Simulation summary

(CH₃)₃CNH₂* → (CH₃)₃CNH* + H* on W(110) by optB88-vdW//rev-vdW-DF2 (remark: the same calculation in rev-vdW-DF2 missed its lab check) → activation energy from the adsorbed reactant 0.86 eV, saddle-point energy with respect to the gaseous reactant -0.60 eV